First-principles data

r2SCAN+rVV10 predicts that C<sub>3</sub>H<sub>4</sub>ON<sub>2</sub>S in P-1, #2 has an effective mass of holes at 26° to the bc-plane normal of 1.7 m₀, a hole effective mass at 5° from [1−10] of 4.2 m₀ and a hole effective mass at 7° from the c* axis of 15 m₀.
r2SCAN+U predicts that Li<sub>2</sub>PbUBr<sub>8</sub> in P-1, #2 has a m* of holes at 7° from the c-axis of 1.1 m₀, a m<sub>h</sub>* (19° from a) of 3.6 m₀ and an effective hole mass at 17 degrees from the direction perpendicular to the a–c plane of 5.9 m₀.
r2SCAN+U+rVV10 gives MnVI<sub>4</sub> in P2/m, #10 a hole effective mass along b of 1.6 m₀, a hole effective mass at 2° from [10−1] of 13 m₀ and a hole effective mass along [101] of 25 m₀.
r2SCAN+rVV10 predicts that Ag<sub>2</sub>PbRuCl<sub>8</sub> in P-1, #2 has a hole effective mass at 23° from [1−11] of 2.2 m₀, a hole effective mass at 13° from [1−10] of 7.0 m₀ and a hole effective mass at 20° from [110] of 12 m₀.
r2SCAN+rVV10 gives AgCuInGaTe4 in I-4 a m<sub>h</sub>* (ab plane) of 0.49 m₀ and a hole effective mass along c of 0.42 m₀.
r2SCAN+U+rVV10 gives CdMnBr<sub>4</sub> in R-3m, #166 a m<sub>h</sub>* (ab plane) of 1.7 m₀.
r2SCAN+rVV10 gives FrHBr2 in C2/c a hole effective mass along b of 2.3 m₀, a hole effective mass at 2° from [101] of 4.2 m₀ and a hole effective mass at 6° from [10−1] of 31 m₀.
DFT (r2SCAN) gives Li<sub>2</sub>CaSnF<sub>8</sub> in I-4, #82 a m<sub>h</sub>* (ab plane) of 21 m₀ and a hole effective mass along c of 3.9 m₀.
DFT (r2SCAN) gives SrCaH4 in Pnma a hole effective mass along b of 1.3 m₀, a hole effective mass along c of 1.7 m₀ and an effective hole mass parallel to a of 3.3 m₀.
r2SCAN+U predicts that K<sub>2</sub>Co<sub>2</sub>PaO<sub>6</sub> in P1, #1 has a m<sub>h</sub>* (6° from a) of 1.9 m₀ and an effective hole mass at 18 degrees from the direction perpendicular to the a–c plane of 31 m₀.
DFT (r2SCAN) gives LiPaTiO<sub>5</sub> in C2/c, #15 a hole effective mass along [101] of 3.0 m₀, a hole effective mass along b of 6.1 m₀ and a hole effective mass at 13° from [10−1] of 6.6 m₀.
DFT (r2SCAN) predicts that EuBO<sub>3</sub> in P-1, #2 has a hole effective mass at 14° from [1−1−1] of 1.8 m₀, a hole effective mass at 14° from [01−1] of 4.7 m₀ and a hole effective mass at 14° from [111] of 10 m₀.